DFT results

compound  case  theory  remark  result
bare TiN(100)  trimethylindium adsorbed on a full inhibitor layer of butanethiol (bound by BuSH → C4H9S* + ½ H2; 5.6 per nm²), 1.78 nm² cell  r2SCAN+rVV10  not checked against measurements; its electronic state is in doubt; the reference layer relaxed to a lower form  molecular adsorption energy (negative if bound) -0.42 eV
amorphous SiO2 with 4.1 OH per 100 Å² of surface  reaction O-H* + HfCp(NMe2)3 → O-Hf(C5H5)(NMe2)2* + HNMe2 (HfCp(NMe2)3 = (cyclopentadienyl)tris(dimethylamido)hafnium) at a full inhibitor layer of (dimethylamino)dimethyl(octyl)silane (bound by SiMe2(nOct)(NMe2) + H* → SiC10H23* + C2H7N; 2.8 per nm²), less one molecule per cell,, 1.45 nm² surface unit cell  optB88-vdW//r2SCAN+rVV10  not checked against measurements; an unconfirmed saddle; one patch of a glass that a learned potential made; the reference layer relaxed to a lower form; the slab has a lower form  transition-state energy (relative to the separated reactants) -0.08 eV; activation barrier (from the adsorbed state) 1.14 eV; shift of the transition-state energy by the inhibitor (inhibited less uninhibited surface, each at its best site) 1.83 eV
bare molybdenum(110)  reaction C2F3O* + H2 → C2HF3O + H* at a full inhibitor layer of CF3COOH (bound by CF3COOH → C2OF3* + O* + ½ H2; 3.9 per nm²), surface cell area 1.54 nm², p = 10 Pa  transition-state theory on optB88-vdW//r2SCAN+rVV10  r2SCAN+rVV10 missed its lab check on layers' densities and losses  Arrhenius activation energy of desorption of the gaseous product (250 °C) 1.67 eV; log10 of the rate constant of desorption of the gaseous product in s⁻¹ (250 °C) 2.8
bare ruthenium(0001)  reaction Hf(NMe2)4 → C8H23HfN4* + H* (by C-H scission; Hf(NMe2)4 = tetrakis(dimethylamido)hafnium) at a full inhibitor layer of 1-octanethiol (bound by OctSH → C8H17S* + ½ H2; 5.7 per nm²), less one molecule per cell,, 1.57 nm² surface unit cell  rev-vdW-DF2//r2SCAN+rVV10  not checked against measurements; from a constrained structure, not a true saddle; the reference layer relaxed to a lower form  transition-state energy (relative to the separated reactants) 2.91 eV; activation barrier (from the adsorbed state) 3.46 eV; shift of the transition-state energy by the inhibitor (inhibited less uninhibited surface, each at its best site) 5.74 eV
4H-SiC(0001) with 1 ML of H (one atop each surface Si)  reaction Ru(tmm)(CO)3 → Ru(tmm)(CO)2* + CO (Ru(tmm)(CO)3 = tricarbonyl(trimethylenemethane)ruthenium), surface cell area 0.98 nm², p = 10 Pa  transition-state theory on ωB97M-V//r2SCAN+rVV10  r2SCAN+rVV10 missed its lab check on sticking probabilities; on the hexagonally stacked one of this polytype's two terraces  Arrhenius activation energy of the reaction from the adsorbed state (250 °C) 2.06 eV; log10 of the rate constant of the reaction from the adsorbed state in s⁻¹ (250 °C) -5.8; log10 of the reverse rate constant in s⁻¹ (250 °C) 1.8; log10 of the reaction probability per collision (250 °C) -19.5
bare W(110)  reaction Mo(CO)6 → Mo(CO)5* + CO* at a full inhibitor layer of (dimethylamino)dimethyl(octyl)silane (bound by SiMe2(nOct)(NMe2) → SiC11H26N* + CH3*; 1.3 per nm²), 1.48 nm² cell, gas at 10 Pa  transition-state theory on optB88-vdW//r2SCAN+rVV10  not checked against measurements; from a constrained structure, not a true saddle; the inhibitors move aside, over an unknown barrier; the rate leaves out the wait in a deeper state, so may be far too fast; the top may be a constrained point on the way into the layer; with estimated vibrations  log10 of the net rate per site in s⁻¹, ignoring competing reactions (150 °C) -0.2; log10 of the net rate per site in s⁻¹, ignoring competing reactions (250 °C) -0.3; log10 of the net rate per site in s⁻¹, ignoring competing reactions (350 °C) -0.3
H-capped silicon (100)-(2×1) surface, one H on each atom of the dimers  reaction Mo(NtBu)2(NMe2)2 → MoC12H30N4(H)* (in which the surface's Si-H bond parts, with what it took from the surface in brackets; Mo(NtBu)2(NMe2)2 = bis(tert-butylimido)bis(dimethylamido)molybdenum), surface cell area 2.36 nm², p = 10 Pa  transition-state theory on r2SCAN+rVV10  this method missed its lab check on sticking probabilities; from a constrained structure, not a true saddle; other bonds change too; the product can fall back, so it assumes a further step that takes 1 s; with estimated vibrations  log10 of the net rate per site in s⁻¹, ignoring competing reactions (150 °C) -10.9; log10 of the net rate per site in s⁻¹, ignoring competing reactions (250 °C) -11.8; log10 of the net rate per site in s⁻¹, ignoring competing reactions (350 °C) -12.3; log10 of the net rate per site in s⁻¹, ignoring competing reactions (450 °C) -12.7
clean (100) surface of TiC  reaction MoOCl4 → MoCl4* + O*, 1.21 nm² surface unit cell  rev-vdW-DF2//r2SCAN+rVV10  not checked against measurements  reaction energy (from the separated reactants to the adsorbed products, with the surface annealed) -3.98 eV
bare Cu(111)  reaction Ru(tmm)(CO)3 → Ru(tmm)(CO)2* + CO* (Ru(tmm)(CO)3 = tricarbonyl(trimethylenemethane)ruthenium) at a full inhibitor layer of hexafluoroacetylacetone (enol) (bound by Hhfac → C5HO2F6* + ½ H2; 2.7 per nm²), 1.48 nm² cell, gas at 10 Pa  transition-state theory on rev-vdW-DF2//r2SCAN+rVV10  not checked against measurements; a higher saddle may lie on the way; a product has no bond to the surface, and might desorb; from a constrained structure, not a true saddle; the inhibitors move aside, over an unknown barrier; with estimated vibrations  log10 of the reverse rate constant in s⁻¹ (250 °C) 1.7
amorphous TiO2 with 4.1 OH per nm², carrying the product of O-H* + Ru(chd)(CO)3 → O-Ru(CO)3(chd·H)*  reaction Ru(CO)3(chd·H)* + H2 → RuH(CO)3(chd·H)* + H* (with that H on an atom that held the fragment), 1.46 nm² surface unit cell  HSE06-D3(BJ)//r2SCAN+rVV10  not checked against measurements; one patch of a glass that a learned potential made  reaction energy (from the separated reactants to the adsorbed products) -0.03 eV
OH-terminated disordered RuO2 layer on Ru(0001) at 3.8 OH/nm², modelling native ruthenium oxide  reaction O-H* + RuCp2 → O-Ru(C5H5)* + CpH (RuCp2 = bis(cyclopentadienyl)ruthenium), 1.57 nm² surface unit cell  rev-vdW-DF2//r2SCAN+rVV10  not checked against measurements; its electronic state is in doubt; one patch of a glass that a learned potential made  reaction energy (from the separated reactants to the adsorbed products) -0.36 eV; reaction energy (from the separated reactants to the separated products) 0.93 eV; reaction energy (from the separated reactants to the separated products, with the surface annealed) 0.44 eV; desorption energy of the gaseous product 1.29 eV
hydroxylated monoclinic HfO2(-111), with 2.3 terminal OH and 2.3 bridging OH per nm²  reaction [C6H6N]* + HfCl4 → Cl* + [C6H6N]HfCl3 at a full inhibitor layer of aniline (bound by aniline + OH* → C6H6N* + H2O; 4.6 per nm²), less one molecule per cell,, 1.31 nm² cell  rev-vdW-DF2//r2SCAN+rVV10  not checked against measurements  reaction energy (from the separated reactants to the adsorbed products) -0.32 eV; reaction energy (from the separated reactants to the separated products) 0.36 eV
hexagonal-phase La2O3(0001) hydroxylated to 10.0 OH groups/nm²  reaction O-H* + MoF6 → O-MoF5* + HF (with that O pulled off the surface in the product's settled form), 1.20 nm² surface unit cell  HSE06-D3(BJ)//r2SCAN+rVV10  r2SCAN+rVV10 missed its lab check on barriers; a higher saddle may lie on the way; an unconfirmed saddle; includes a surface proton's move; the slab has a lower form; the surface has many forms, and lower ones may exist  activation barrier (from the adsorbed state) 1.89 eV
amorphous MoO3 with 4.1 OH per nm² (a model of molybdenum's native oxide)  bis(cyclopentadienyl)ruthenium adsorbed, 1.46 nm² cell  r2SCAN+rVV10  a structure isn't fully relaxed; an electron probably moves on adsorption; one patch of a glass that a learned potential made; the adsorbed molecule is an ion  change in the cell's dipole moment on adsorption (positive if its positive end points outward) 1.33 e Å; zero-point correction to the adsorption energy 0.03 eV; harmonic entropy of adsorption (250 °C, 1 bar) -151 J/(mol K)
amorphous Al2O3 with 7.2 OH per 100 Å² of surface  reaction O-H* + Hf(OiPr)4 → O-Hf(OiPr)3* + iPrOH (Hf(OiPr)4 = tetraisopropoxohafnium), 2.22 nm² surface unit cell  optB88-vdW//r2SCAN+rVV10  r2SCAN+rVV10 missed its lab check on barriers; a lower path may exist; one patch of a glass that a learned potential made; the slab has a lower form  transition-state energy (relative to the separated reactants) -2.44 eV
amorphous WO3 with 4.1 OH per nm² (a model of tungsten's native oxide)  (1-ethyl-1,4-cyclohexadiene)(ethylbenzene)ruthenium adsorbed, 1.46 nm² cell, gas at 10 Pa  transition-state theory on rev-vdW-DF2//r2SCAN+rVV10  not checked against measurements; an electron probably moves on adsorption; crowded by its periodic images; one patch of a glass that a learned potential made; the adsorbed molecule is an ion  log10 of the equilibrium fractional coverage by the intact molecule, ignoring reactions (250 °C) -5.2
clean (010) surface of orthorhombic NiSi (Pnma, b < a and b < c)  reaction [C4H9S]* + Ru(EtCp)2 → EtCp* + [C4H9S]Ru(EtCp) (Ru(EtCp)2 = bis(ethylcyclopentadienyl)ruthenium) at a full inhibitor layer of butanethiol (bound by BuSH → C4H9S* + H*; 4.4 per nm²), surface cell area 1.13 nm², p = 10 Pa  transition-state theory on rev-vdW-DF2//r2SCAN+rVV10  not checked against measurements; from a constrained structure, not a true saddle; the final products' energy is unknown; the slab has a lower form; with estimated vibrations  log10 of the net rate per site in s⁻¹, ignoring competing reactions (150 °C) -58.1; log10 of the net rate per site in s⁻¹, ignoring competing reactions (250 °C) -47.3; log10 of the net rate per site in s⁻¹, ignoring competing reactions (350 °C) -39.9
bare platinum(111)  reaction C6H15O3Si* + H2 → Si(nPr)(OMe)3 + H* at a full inhibitor layer of trimethoxy(propyl)silane (bound by Si(nPr)(OMe)3 → SiC6H15O3* + ½ H2; 1.8 per nm²), surface cell area 1.67 nm², p = 10 Pa  transition-state theory on rev-vdW-DF2//r2SCAN+rVV10  r2SCAN+rVV10 missed its lab check on layers' densities and losses; the loss may only thin the layer; the saddle may be that of another motion  log10 of the net rate per site in s⁻¹, ignoring competing reactions (150 °C) 0.3; log10 of the net rate per site in s⁻¹, ignoring competing reactions (250 °C) 0.9; log10 of the net rate per site in s⁻¹, ignoring competing reactions (350 °C) 1.3; log10 of the net rate per site in s⁻¹, ignoring competing reactions (450 °C) 1.6
Ge(100)-(2×1), with one H on each dimer atom  reaction Ge-H* + MoOCl4 → Ge-Cl* + MoHOCl3, 1.28 nm² cell  rev-vdW-DF2//r2SCAN+rVV10  r2SCAN+rVV10 missed its lab check on barriers  transition-state energy (relative to the separated reactants) -0.14 eV
Si(100)-(2×1) surface with mixed OH/H termination, one of each per dimer and all OH on the same side of the row, versus an amorphous SiO2 surface with 4.1 OH per nm²  initial uptake of bis(cyclopentadienyl)ruthenium with no inhibitor, p_precursor = 10 Pa  transition-state theory on HSE06-D3(BJ)//r2SCAN+rVV10 (no better than guessing on published processes)  r2SCAN+rVV10 missed its lab check on sticking probabilities; first steps on ideal surfaces, not a film's selectivity; one patch of a glass that a learned potential made; the slab has a lower form; this approach missed its lab check on selectivity; uptake on hydroxylated Si may be too high  log10 of the uptake rate on hydroxylated Si over that on SiO2 (150 °C) -4.0; log10 of the uptake rate on hydroxylated Si over that on SiO2 (250 °C) -4.0; log10 of the uptake rate on hydroxylated Si over that on SiO2 (350 °C) -4.0
hydroxylated rutile SnO2(110) surface, terminal OH density 4.7 nm⁻² and bridging OH density 4.7 nm⁻²  MoO2Cl2 adsorbed, 1.29 nm² surface unit cell  r2SCAN+rVV10  not checked against measurements; sensitive to the slab's thickness  molecular adsorption energy (negative if bound) -1.04 eV
bare cubic TaN(100), distorted  pentakis(dimethylamido)tantalum adsorbed on a full inhibitor layer of acetic acid (bound by AcOH → C2H3O2* + ½ H2; 5.2 per nm²), less one molecule per cell,, 1.54 nm² cell, gas at 10 Pa  transition-state theory on rev-vdW-DF2//r2SCAN+rVV10  not checked against measurements; its electronic state is in doubt; the ideal slab's distortion is peculiar to this cell; with estimated vibrations  log10 of the equilibrium fractional coverage by the intact molecule, ignoring reactions (250 °C) -7.8